Computed values

1. Ca2AcCuS4 in Cmcm: HSE06 calculated E_g^dir 2.40 eV, bandgap calculated with spin–orbit coupling (SOC) 2.17 eV, calculated minimum direct band gap with spin-orbit coupling 2.40 eV
2. strontium nickel fluoride (SrNiF6) in R-3: HSE06 calculated E_g^dir 4.51 eV, bandgap calculated with spin–orbit coupling (SOC) 4.47 eV
3. aluminum tin telluride (Al4SnTe7) in Pmn21: HSE06 calculated E_g^dir 2.18 eV, bandgap calculated with spin–orbit coupling (SOC) 2.06 eV, calculated minimum direct band gap with spin-orbit coupling 2.15 eV
4. PbHSe in P21/c: HSE06 calculated E_g^dir 1.82 eV, bandgap calculated with spin–orbit coupling (SOC) 1.35 eV, calculated minimum direct band gap with spin-orbit coupling 1.35 eV
5. BaCO3 (barium carbonate) in R3m: HSE06 calculated E_g^dir 6.60 eV, bandgap calculated with spin–orbit coupling (SOC) 6.42 eV
6. thallium ruthenium oxide (TlRuO3) in R-3: HSE06 calculated E_g^dir 1.12 eV
7. MgV2O2F6 in P1: r2SCAN+U calculated E_g^dir 1.17 eV
8. CsPH2 in Imm2: HSE06 calculated E_g^dir 2.89 eV, bandgap calculated with spin–orbit coupling (SOC) 2.75 eV
9. sodium silver hafnium selenide (Na2Ag2HfSe4) in C2/m: r2SCAN calculated E_g^dir 0.67 eV, bandgap calculated with spin–orbit coupling (SOC) 0.65 eV
10. CsTlUBr6 in P-31c: HSE06 calculated E_g^dir 2.99 eV
11. BaSr2TiO5 in Immm: HSE06 calculated E_g^dir 4.31 eV, bandgap calculated with spin–orbit coupling (SOC) 4.31 eV
12. MgSrSi2O6 in C2/c: HSE06 calculated E_g^dir 6.25 eV, bandgap calculated with spin–orbit coupling (SOC) 6.22 eV
13. anti-PbCl2-type caesium sulphide: HSE06 calculated E_g^dir 3.30 eV, bandgap calculated with spin–orbit coupling (SOC) 3.26 eV
14. cesium sodium plutonium fluoride (CsNa2PuF6) in R3: HSE06 calculated E_g^dir 3.79 eV
15. Li3Mg2AuO6 in C2/m: HSE06 calculated E_g^dir 3.77 eV, bandgap calculated with spin–orbit coupling (SOC) 3.62 eV, calculated minimum direct band gap with spin-orbit coupling 3.80 eV
16. NbBr2Cl2 in Immm: HSE06 calculated E_g^dir 2.04 eV, bandgap calculated with spin–orbit coupling (SOC) 2.01 eV